Q: What does ωB97M-V/SMD//B3LYP-D4 give for the second transition state in the aqueous oxidation of the Ge-Ge bond of GeH(OH)2-GeH3 (a cluster model of germanium) by ClO⁻ (3 further explicit waters, etchant at 1 mol/L, multistep oxidation; at this point: Ge-O forms, Ge-Ge breaks and O-Cl breaks)?
A: The Ge-Ge Wiberg bond order (bond to the leaving group) is 0.66, the intrinsic atomic orbital charge on the central Ge is 1.15 e and the intrinsic atomic orbital charge on the leaving Ge is 0.25 e.

Q: What does rev-vdW-DF2//r2SCAN+rVV10 give for the reaction MoCl5 → MoCl4* + Cl* (dissociative adsorption) on adsorbate-free Ag(111) (cell cross-section 1.15 nm² parallel to the surface) (remark: not checked against measurements)?
A: The adsorption energy before reaction (negative if bound) is -1.96 eV and the reaction energy (from the separated reactants to the product) is -1.86 eV.

Task: estimate the r2SCAN+rVV10 result for layered hexagonal GaN (layers constrained to be planar) doped with 18.8% Ca on the cation sublattice and charge-compensated by 6.25% vacancies on the N sublattice (fully relaxed, single Ga$_{39}$Ca$_{9}$N$_{45}$ SQS).
Answer: effective coordination number of Ga 3.5, mean bond length of Ga 1.950 Å, effective coordination number of Ca 3.9, mean bond length of Ca 2.291 Å, effective coordination number of N 3.4 and mean bond length of N 1.968 Å

Task: estimate the PBEsol on HSE06 geometries result for Sc incorporated on the Zr sublattice next to La incorporated on the Zr sublattice (Sc$_{\mathrm{Zr}}$–La$_{\mathrm{Zr}}$) in monoclinic ZrO$_{2}$ (charge -1, spin 1/2, about C1 symmetry, nucleus: Zr with 7 O at 2.03 to 2.35 Å, 3.84 Å from the atom with the most spin) (remark: this charge is never the stable one).
Answer: quadrupole coupling eQVzz/h of ⁹¹Zr -24.5 MHz and net spin on the atom (in its Voronoi cell) 0.004 electrons

Task: estimate the r2SCAN+rVV10 result for a loss peak (mostly the bend of CH bonded to two C and Ru) in the infrared difference spectrum (after less before, reacting groups only, field normal to the surface, 20 cm-1 line width) of the step O-H* + O-Ru(C5H5)* → (O)2Ru* + CpH (earlier: RuCp2 binds at O-H and loses Cp as CpH) on amorphous SiO2 with 4.1 OH per nm² (1.5 nm² cell) (remark: such values missed their lab check in r2SCAN+rVV10; one small patch, and a learned potential made the glass; the product may have lower forms).
Answer: harmonic wavenumber 1414 cm-1

Q: What does LC-ωPBE-D3(BJ)/SMD//B3LYP-D4 give for the aqueous cleavage of the Si-O bond of SiF-O at a corner of the cage Si4O6, whose other corners bear H (a cluster model of SiO2) by F⁻ (associative pathway, 3 additional explicit waters, etchant concentration 1 mol/L) (remark: this method missed its lab check)?
A: The Gibbs energy barrier at 25 °C (largest rise from the reactants or any minimum reached first) is 40.0 kJ/mol and the log10 of the Eyring rate per bond in s⁻¹ (25 °C, 1 mol/L of etchant) is 5.8.

Q: What does r2SCAN with semicore states give for an O atom (bonded to 2 Ga and 1 Zn at 1.83 to 1.95 Å) in amorphous Ga-Zn-O with Ga:Zn = 1:2 (quenched, defect-free, sample ID 7) (remark: such values missed their lab check; a learned potential made the glass)?
A: The quadrupole coupling C_Q of ¹⁷O is 4.16 MHz.

Q: What does r2SCAN-D4//ωB97X-D3(BJ) give for an intermediate of the gas-phase protolysis Pt(acac)2 + (CH3)3CNH2 → Pt((CH3)3CNH)(acac) + Hacac (singlet, whose only reacting bonds are the old H-N and the new Pt-N, off the path; Hacac: acetylacetone (enol), acac: acetylacetonate) (remark: not checked against measurements)?
A: The enthalpy at 298 K relative to the separated reactants is -62.9 kJ/mol.

Task: estimate the RPBE result for an O₂Si≡Si• centre near the SiO$_{2}$/Si(001) interface, model 2 (0.9 Å into the amorphous SiO2 from interface 1, total charge 0, reaction: Si• + HF → Si-F + H) (remark: one path at one site in one model; an end point may not be fully relaxed; not checked against measurements).
Answer: reaction energy from separated reactants to separated products -0.13 eV

Task: estimate the HSE06 + one-dimensional multiphonon theory result for a monovacancy next to a N substitutional (V$_{\mathrm{C}}$–N$_{\mathrm{C}}$) in cubic diamond (C) (μ$_{tot}$(q = +1) = 0 μB, μ$_{tot}$(q = 0) = 1 μB) (remark: may be a broken-symmetry spin state; other routes probably dominate; such values missed their lab check badly, and real capture can be far faster).
Answer: direct multiphonon capture cross-section at 300 K (hole capture at charge 0) 1.1e-20 cm², direct multiphonon capture cross-section at 150 K (hole capture at charge 0) 1.2e-20 cm², direct multiphonon capture cross-section at 450 K (hole capture at charge 0) 1.6e-20 cm², direct multiphonon capture coefficient at 300 K (hole capture at charge 0) 1.6e-13 cm³/s and activation energy of the capture cross-section near 300 K (hole capture at charge 0) 0.01 eV

Q: What does PBEsol ΔSCF on r2SCAN+rVV10 geometries give for a C atom (in C12H9Co2O6; bonded to O and Co; one of 2 alike) of reacted dicobalt hexacarbonyl tert-butylacetylene (split into C12H9Co2O6 (on Pt) and H (on Pt)) on adsorbate-free Pt(111) (coverage = 0.94/nm2) (remark: not checked against measurements; other products may be lower)?
A: The core-level C 1s binding-energy shift (relative to C bonded to O and Co in gaseous CCTBA, a mean over 6 such atoms, after adding the adsorbate-free surface's work function) is -1.38 eV.

Task: estimate the r2SCAN with half a core hole result for an O atom (neighbours Zn at 1.97 Å (which has 4 O), In at 2.10 Å (6 O), In at 2.27 Å (5 O), In at 2.45 Å (6 O)) in a-InGaZnO$_{4}$ (cooling rate 3 K/ps) (melt-quench model no. 8, without defects, 1 eV smearing, energy calibration from the experimental ZnO peak position) (remark: such values missed their lab check; a learned potential made the glass).
Answer: onset of the O K-edge absorption (where the cross-section reaches 0.25 Mb) 531.37 eV, centroid of the O K-edge absorption (over 528 to 548 eV) 538.38 eV, peak energy of the O K-edge absorption (1st of 2 peaks) 533.2 eV and peak energy of the O K-edge absorption (2nd of 2 peaks) 536.5 eV

Q: What does LAK on r2SCAN geometries give for an O atom (bonded to 2 In and 1 Ga; 2.82 Å from the defect) at interstitial H (charge -1; as a hydroxyl; nearest metals Ga at 2.4 Å, In at 2.5 Å, In at 2.6 Å, Ga at 2.6 Å and Ga at 2.8 Å) in amorphous In-Ga-O with In:Ga = 1:1 (remark: such values missed their lab check; a learned potential made the glass; it may ionize in a larger cell; metals trap two of the electrons, and in HSE06 such forms are almost never as stable as charge +1; includes a lasting rearrangement of the glass)?
A: The quadrupole coupling C_Q of ¹⁷O is 4.98 MHz.

Task: estimate the rev-vdW-DF2//r2SCAN+rVV10 result for the reaction Ga* + F* + NH3(g) → Ga(NH2)* + HF(g) at a top Ga atom (originally bonded to 5 F) on five-coordinate site of GaF$_{3}$(01$\bar{1}$2) (simulation cell with a 2.01 nm² cross-section parallel to the surface) (remark: not checked against measurements).
Answer: reaction energy of the ligand's uptake -0.48 eV

Task: estimate the RPBE result for Pd at the bcc Mo Σ9 (221)[1$\bar{1}$0] symmetric tilt GB (areal solute density 1/0.89 nm⁻²) (remark: the same calculation in r2SCAN missed its lab check).
Answer: segregation energy from a substitutional site in bulk Mo (negative if bound) (most stable site) -1.32 eV

Q: What does harmonic transition-state theory on RPBE//rev-vdW-DF2 give for the reaction TiCpCl3* → TiCl3* + (Cp)* on Si-terminated C54-TiSi2(111) precovered with 8.8 Si per nm² (1.36 nm² of surface per periodic cell) (remark: may be too fast, as any rise to the separated fragments isn't counted; the reactant is unbound in this method, so this means little)?
A: The log10 of the forward rate constant in s⁻¹ (200 °C) is -9.8, the log10 of the forward rate constant in s⁻¹ (300 °C) is -6.0 and the log10 of the forward rate constant in s⁻¹ (400 °C) is -3.2.

Q: What does r2SCAN meta-GGA give for a Rh interstitial defect (Rh$_{\mathrm{i}}$) in NbC (#225)?
A: The Bader charge of Rh is -0.16 e, the magnetic moment of Rh is 0 μB, the relaxation volume is 23.4 Å³, the shortest Rh-C distance is 2.06 Å and the shortest Rh-Nb distance is 2.36 Å.

Task: estimate the r2SCAN+rVV10 result for a free-standing (111) film of 5 cation layers cut from non-polar orthorhombic (Pbcn) HfO2 (indexed on a 4.9 × 5.7 × 5.2 Å cell, at -3% biaxial strain, bare) (remark: not checked against measurements; it may have no barrier to the lower form; only metastable).
Answer: mean bond length of O bound to 2 cations (at the face with the higher vacuum level) 2.00 Å, mean Bader charge of O bound to 2 cations (at the face with the higher vacuum level) -1.27 e, mean bond length of O bound to 3 cations (at the face with the higher vacuum level) 2.10 Å, mean Bader charge of O bound to 3 cations (at the face with the higher vacuum level) -1.31 e, mean bond length of O bound to 4 cations (at the face with the higher vacuum level) 2.25 Å and mean Bader charge of O bound to 4 cations (at the face with the higher vacuum level) -1.39 e

Q: What does RPBE on rescaled rev-vdW-DF2 geometries give for fluorine in-diffusion at Cu(111) (weakest-bound atom of a 5.9 atoms/nm² F adlayer (3 per supercell), from its preferred adsorption site to its preferred subsurface site in the top 2.15 Å, others still adsorbed) (remark: not checked against measurements; a lower route may have been missed; the saddle leads to a state with another adatom moved)?
A: The overall barrier (without zero-point energy) is 2.31 eV.

Q: What does r2SCAN meta-GGA give for one impact of a neutral 25 eV Ar atom on Si(100)(2×1)-Cl, one Cl per dimer atom, with F substituted for Cl at 3.4 nm⁻² (incidence normal to the surface, impact site 0.1 Å from the uppermost Si atom, passing 0.58 Å from F sitting 1.5 Å above the top and 0.10 Å from Si sitting at the top, target at 0 K) (remark: not checked against measurements; one trajectory, not a mean)?
A: The lasting energy change (of the relaxed slab and whatever left it, at rest, over the untouched slab and the free projectile) is 3.32 eV.

Q: What does r2SCAN on r2SCAN+rVV10 geometries give for the adsorbed product of the step O-H* + SiMe3(NMe2) → O-SiMe3* + HNMe2 on hydroxylated α-Al$_{2}$O$_{3}$(0001) surface with 5.1 terminal and 5.1 bridging OH groups per nm² (coverage = 0.73/nm2) (remark: the product may have lower forms)?
A: The shift of the vacuum level by the adsorbate (relative to the adsorbate-free surface) is -0.12 eV.

Task: estimate the DFT (PBEsol) result for randomly placed interstitial F atoms in Ta (#229) (12.0 defects per 100 lattice sites) (remark: not fully relaxed).
Answer: shortest distance from F to the nearest F 2.17 Å, shortest distance from F to the nearest Ta 2.04 Å and shortest distance from Ta to the nearest Ta 2.50 Å

Q: What does r2SCAN meta-GGA give for an In atom (bonded to 5 O and 1 H; to 6 O without the defect; 2.05 Å from the defect) at an O vacancy with one H 2.5 Å away (charge -1; as H on metal; the missing O was bonded to 2 In, 1 Ga and 1 Zn; the metals nearest to the vacant site are In at 1.6 Å, Ga at 1.7 Å, Zn at 2.3 Å, In at 2.6 Å and In at 3.5 Å) in a-InGaZnO (In:Ga:Zn = 2:3:1) (remark: such values missed their lab check, which had only other elements; a learned potential made the glass; metals trap two of the electrons, and in HSE06 such forms are almost never as stable as charge +1)?
A: The quadrupole coupling C_Q of ¹¹⁵In is -243 MHz and the field-gradient asymmetry η is 0.38.

Task: estimate the PBEsol on HSE06 geometries result for N incorporated on the O sublattice next to N incorporated on the O sublattice (N$_{\mathrm{O}}$–N$_{\mathrm{O}}$) in rutile GeO$_{2}$ (#136) (charge +1, spin 1/2, about C1 symmetry, nucleus: Ge with 5 O at 1.87 to 1.89 Å and 1 N at 2.08 Å, 3.11 Å from the atom with the most spin) (remark: this charge is never the stable one; the isotropic part lacks core polarization).
Answer: isotropic ⁷³Ge hyperfine coupling a -28.7 MHz and axial ⁷³Ge hyperfine coupling b (A∥ = a + 2b) -1.82 MHz

Q: What does DFT-LDA give for the P21/c monoclinic phase of ZrO$_{2}$ with Sc dopants on 6.25% of cation sites and W co-dopants on 3.12% (fully relaxed, single Zr$_{29}$Sc$_{2}$WO$_{64}$ SQS) (remark: not checked against measurements)?
A: The energy relative to the polar Pca21 phase is -39.1 meV per formula unit.

Q: What does LDA + Kubo-Greenwood on PBEsol geometries give for randomly placed Ag atoms on Co sites in CoSi$_{2}$ (#225) (c = 12.1/100 per lattice site, or 36% relative to Co sites only, static ions, directional average)?
A: The residual resistivity is 40.4 μΩ cm and the residual resistivity per defect concentration is 3.3 μΩ cm per % of sites.

Task: estimate the rev-vdW-DF2 result for the reaction TaH(NH2)Cp2* → TaHCp2* + NH2* on N-terminated ε-TaN(10-11).
Answer: Ta-N distance in the transition state (breaking bond) 3.44 Å, magnitude of the transition state's imaginary frequency (rigid slab) 153 cm-1, net Bader charge on the adsorbate in the transition state -0.92 e and zero-point correction to the forward barrier -0.04 eV

Q: What does r2SCAN+rVV10//rev-vdW-DF2 give for AlH(CH$_{3}$)Cl(ads) → AlH(CH$_{3}$)(ads) + Cl(ads) on RuAl(110) with mixed Al/Ru termination (remark: this method puts whole depositions too far uphill; the slab's lower magnetic state isn't used)?
A: The reaction energy (each species adsorbed separately) is -0.20 eV.

Task: estimate the DFT (PBEsol) result for K$_{\mathrm{i}}$ migration in cuprite Cu$_{2}$O (path: the lowest for long-range travel, charge +1) (remark: a rival form or path lies close; not checked against measurements).
Answer: migration volume (positive if pressure raises the barrier) -11.9 Å³, slope of the migration barrier with tensile biaxial strain in the (001) plane (minimum over orientations) -54 meV/%, slope of the migration barrier with tensile biaxial strain in the (001) plane (maximum over orientations) 63 meV/%, slope of the migration barrier with tensile strain under uniaxial stress along [110] (minimum over orientations) -74 meV/% and slope of the migration barrier with tensile strain under uniaxial stress along [110] (maximum over orientations) 59 meV/%

Q: What does r2SCAN meta-GGA give for a Sn substitutional next to a S substitutional (Sn$_{\mathrm{Ge}}$–S$_{\mathrm{Ge}}$) in diamond-cubic Ge (at the measured lattice, charge +2, atom: Sn with 3 Ge at 2.59 Å and 1 S at 2.65 Å, part of the defect)?
A: The Bader charge of Sn (ground state) is 0.52 e.

Task: estimate the r2SCAN meta-GGA result for Ti interstitial in a-Si$_{3}$N$_{4}$ (E$_{F}$ − E$_{VBM}$ = E$_{g}$/2) (remark: not checked against measurements; a learned potential made the glass; no lower charge was tried; the guest binds to a flaw of the glass in some cells).
Answer: most stable charge state 1 e

Task: estimate the LC-ωPBE-D3(BJ)/SMD//B3LYP-D4 result for the wet-etch reaction in which HF in water breaks the Si-Si bond of silicon modeled as a SiF$_{3}$-SiH$_{2}$SiH$_{3}$ cluster (associative pathway, 3 additional explicit waters, etchant concentration 1 mol/L) (remark: this method missed its lab check; the change with temperature is unreliable; B3LYP-D4 and ωB97M-V disagree, so the saddle may be misplaced).
Answer: log10 of the Eyring rate per bond in s⁻¹ (80 °C, 1 mol/L of etchant) -5.0